Computed values

At the PBEsol level, a (001) film of TaC (~9 Å thick, outermost Ta replaced by Ti) shows a density of states N(E) averaged over approximately EF ± 0.2 eV of 0.268 states/eV per atom.
According to LDA (VWN), a sheet of VSe2 (space group P-3m1) (4-layer-thick film) (remark: not the ground state) has a density of states N(E) averaged over approximately EF ± 0.2 eV of 0.771 states/eV per atom and a largest on-site spin moment of 0.000 Bohr magnetons.
At the PBEsol level, a (110)-oriented surface of GaLi2PTe (space group P4/mmm) (d_slab = 5.0 Å) (remark: doubtful) shows a density of states N(E) averaged over approximately EF ± 0.2 eV of 0.540 states/eV per atom.
According to PBE, a (11-20)-oriented surface of InHg (space group R-3m) (d_slab = 5.6 Å) has a density of states N(E) averaged over approximately EF ± 0.2 eV of 0.524 states/eV per atom.
According to PBE, the (110) surface of L10 TiGa (space group P4/mmm) (9.8 Å film) has a density of states N(E) averaged over approximately EF ± 0.2 eV of 0.816 states/eV per atom.
At the optB88-vdW level, a (100)-oriented surface of GaZr2 (space group I4/mcm) (d_slab = 13.2 Å) shows a density of states N(E) averaged over approximately EF ± 0.2 eV of 0.945 states/eV per atom.
At the PBEsol level, a (010)-oriented surface of CuCa2 (space group Pnma) (d_slab = 6.2 Å) shows a density of states N(E) averaged over approximately EF ± 0.2 eV of 0.657 states/eV per atom.
According to LDA, a (100)-oriented surface of Ga3SbS4 (space group I4/mmm) (d_slab = 8.2 Å) (remark: doubtful) has a density of states N(E) averaged over approximately EF ± 0.2 eV of 0.388 states/eV per atom.
At the LDA level, a (100)-oriented surface of NiPdGe2 (space group Pmn21) (d_slab = 7.0 Å) shows a density of states N(E) averaged over approximately EF ± 0.2 eV of 0.461 states/eV per atom.
At the PBEsol level, Mo2Nb (space group Fmmm) shows a density of states N(E) averaged over approximately EF ± 0.2 eV of 0.525 states/eV per atom, an average Fermi velocity of 8.064 10⁵ m/s, a G_VRH of 105.0 GPa, an E_VRH of 276.3 GPa, a Voigt-Reuss-Hill Poisson ratio ν_VRH of 0.316 and a longitudinal wave velocity of the polycrystalline aggregate of 6.279 km/s.
At the PBEsol level, fcc Ca shows a density of states N(E) averaged over approximately EF ± 0.2 eV of 1.286 states/eV per atom and an average Fermi velocity of 3.617 10⁵ m/s.
According to r2SCAN, a (11-20)-oriented surface of Ba2N (space group R-3m) (d_slab = 3.9 Å) has a density of states N(E) averaged over approximately EF ± 0.2 eV of 0.526 states/eV per atom.
According to PBEsol, WTiO4 (space group I-4m2) has a density of states N(E) averaged over approximately EF ± 0.2 eV of 0.307 states/eV per atom.
According to PBE, a (001)-oriented surface of ZrAs2 (space group Pnma) (d_slab = 4.6 Å) (remark: doubtful) has a density of states N(E) averaged over approximately EF ± 0.2 eV of 0.126 states/eV per atom.
According to AM05, a (110)-oriented surface of InCdAg (space group Fmmm) (d_slab = 4.7 Å) (remark: doubtful) has a density of states N(E) averaged over approximately EF ± 0.2 eV of 0.311 states/eV per atom.
At the PBEsol level, NiPtFe (space group P3m1) shows a density of states N(E) averaged over approximately EF ± 0.2 eV of 0.864 states/eV per atom, an average Fermi velocity of 4.040 10⁵ m/s, a spin polarisation near the Fermi level of -57.59 % and a largest on-site spin moment of 2.775 Bohr magnetons.
According to r2SCAN, Cu2SrAs2 (space group I4/mmm) has a density of states N(E) averaged over approximately EF ± 0.2 eV of 0.346 states/eV per atom.
At the PBE level, a (10-10)-oriented surface of MoTaN2 (space group P-3m1) (d_slab = 10.0 Å) shows a density of states N(E) averaged over approximately EF ± 0.2 eV of 0.417 states/eV per atom.
According to PBE, a (100)-oriented surface of MnP-type NiGe (d_slab = 8.1 Å) has a density of states N(E) averaged over approximately EF ± 0.2 eV of 0.574 states/eV per atom.
According to optB88-vdW, a (11-20) film of Ga2Y (film thickness ~8 Å) (remark: doubtful) has a density of states N(E) averaged over approximately EF ± 0.2 eV of 0.749 states/eV per atom.
At the vdW-DF-cx level, a (001)-oriented surface of Ni3Pt2 (space group C2/m) (d_slab = 12.6 Å) shows a density of states N(E) averaged over approximately EF ± 0.2 eV of 1.611 states/eV per atom, a spin polarisation near the Fermi level of -64.91 % and a largest on-site spin moment of 0.831 Bohr magnetons.
At the RPBE level, rock-salt NiO (remark: not the ground state) shows a density of states N(E) averaged over approximately EF ± 0.2 eV of 0.403 states/eV per atom, an average Fermi velocity of 2.586 10⁵ m/s, a spin polarisation near the Fermi level of 15.69 % and a largest on-site spin moment of 1.543 Bohr magnetons. Experimentally, NiO (Fm-3m) has an ordered moment of 1.8 μB (rock salt, for Ni, approximate).
At the RPBE+D3+SOC level, a (0001) film of Ag (~10 Å thick, outermost Ag replaced by Au) (remark: doubtful) shows a density of states N(E) averaged over approximately EF ± 0.2 eV of 0.286 states/eV per atom.
At the WC level, the (11-20) surface of δ-WN (space group P-6m2) (5.7 Å film) (remark: doubtful) shows a density of states N(E) averaged over approximately EF ± 0.2 eV of 0.353 states/eV per atom.
At the PBE level, ThCr2Si2-type Co2ScSi2 shows a density of states N(E) averaged over approximately EF ± 0.2 eV of 0.503 states/eV per atom.
At the PBE level, a (111)-oriented surface of β-Co (d_slab = 10.0 Å) shows a density of states N(E) averaged over approximately EF ± 0.2 eV of 1.106 states/eV per atom, a spin polarisation near the Fermi level of -72.74 % and a largest on-site spin moment of 1.759 Bohr magnetons.
According to LDA, the (111) surface of fluorite-type CoSi2 (space group Fm-3m) (12.2 Å film) has a density of states N(E) averaged over approximately EF ± 0.2 eV of 0.513 states/eV per atom.
According to LDA, a (100) film of Ti2Hf (thickness ≈ 7 Å, indexed as {111} in the underlying cubic cell, Nb substituted for the outermost Ti) has a density of states N(E) averaged over approximately EF ± 0.2 eV of 1.507 states/eV per atom.
According to PBEsol, a (110)-oriented surface of Ru2VY (space group P4/mmm) (d_slab = 4.4 Å) has a density of states N(E) averaged over approximately EF ± 0.2 eV of 0.812 states/eV per atom.
According to LDA, the (110) surface of NiSi2 (space group Fm-3m) (3.8 Å film) (remark: doubtful) has a density of states N(E) averaged over approximately EF ± 0.2 eV of 0.307 states/eV per atom.
According to PBE, NiMnCoFe (space group P4mm) has a density of states N(E) averaged over approximately EF ± 0.2 eV of 0.864 states/eV per atom, an average Fermi velocity of 2.493 10⁵ m/s, a spin polarisation near the Fermi level of -64.12 % and a largest on-site spin moment of 3.244 Bohr magnetons.
According to LDA, a (100)-oriented surface of Ni3Nb (space group Pmmn) (d_slab = 6.3 Å) has a density of states N(E) averaged over approximately EF ± 0.2 eV of 0.512 states/eV per atom.